Simulation summary

We ran transition-state theory on HSE06-D3(BJ)//r2SCAN+rVV10 with a CCSD(T) cluster correction on the etch step (*Si)GeH2(OH) + HCl(g) → *SiH + GeH2Cl(OH)(g) (HCl breaking the last Ge-Si back bond) on hydrogen-terminated silicon (111) with one Si-H bond per top-layer atom (supercell cross-section 1.15 nm²) (remark: r2SCAN+rVV10 missed its lab check on barriers) and found that its log10 of the rate of crossing the barrier in s⁻¹ (from the gas at 1 Torr, per free site, 25 °C) is -24.7, its log10 of the rate of crossing the barrier in s⁻¹ (from the gas at 1 Torr, per free site, 250 °C) is -13.0, its log10 of the rate of crossing the barrier in s⁻¹ (from the gas at 1 Torr, per free site, 600 °C) is -6.7, its log10 of the rate constant of crossing the barrier in s⁻¹ (from the adsorbed state, 25 °C) is -20.5, its log10 of the rate constant of crossing the barrier in s⁻¹ (from the adsorbed state, 250 °C) is -6.5 and its log10 of the rate constant of crossing the barrier in s⁻¹ (from the adsorbed state, 600 °C) is 1.0.
When the etch step (*O)3SiF + HF(g) → (*O)2SiF2 + *OH (HF breaking the Si-O back bond, with a neighbouring group of the surface as the proton's relay) on hydroxylated low-cristobalite SiO2(101) with 4.9 non-geminal silanols per nm² (1.63 nm^2 surface supercell) is calculated with transition-state theory on r2SCAN+rVV10 (remark: this method missed its lab check on barriers), the log10 of the rate of crossing the barrier in s⁻¹ (from the gas at 1 Torr, per free site, 250 °C) is -10.0, the log10 of the rate of crossing the barrier in s⁻¹ (from the gas at 1 Torr, per free site, 600 °C) is -5.4, the log10 of the rate constant of crossing the barrier in s⁻¹ (from the adsorbed state, 25 °C) is -19.0, the log10 of the rate constant of crossing the barrier in s⁻¹ (from the adsorbed state, 250 °C) is -5.9 and the log10 of the rate constant of crossing the barrier in s⁻¹ (from the adsorbed state, 600 °C) is 1.1.
When the etch step (*Ge)2(*GeH)SiF + HF(g) → (*Ge)2SiF2 + *GeH2 (HF breaking the Si-Ge dimer bond) on Si0.5Ge0.5(100)-(2×1), with one H on each dimer atom (reactant-state bonds at one Si centre: r(Si–F) = 1.61 Å, r(Si–Ge) = 2.38/2.39/2.45 Å, cell area = 1.22 nm²) is calculated with transition-state theory on r2SCAN+rVV10 (remark: this method missed its lab check on barriers; one random arrangement of the alloy), the log10 of the rate of crossing the barrier in s⁻¹ (from the gas at 1 Torr, per free site, 25 °C) is -13.3, the log10 of the rate of crossing the barrier in s⁻¹ (from the gas at 1 Torr, per free site, 250 °C) is -6.2, the log10 of the rate of crossing the barrier in s⁻¹ (from the gas at 1 Torr, per free site, 600 °C) is -2.3, the log10 of the rate constant of crossing the barrier in s⁻¹ (from the adsorbed state, 25 °C) is -8.7, the log10 of the rate constant of crossing the barrier in s⁻¹ (from the adsorbed state, 250 °C) is 0.3 and the log10 of the rate constant of crossing the barrier in s⁻¹ (from the adsorbed state, 600 °C) is 5.1.